Calculated properties

We ran DFT-PBEsol on FNa3Te (Pm-3m) (remark: doubtful) and found that its extinction coefficient κ (λ = 193 nm) is 2.510.

When ordered Cd0.2Hg0.2Mg0.3Zn0.3Se (Pm) is calculated with DFT-HSE06 (remark: doubtful), the extinction coefficient κ (λ = 193 nm) is 2.002.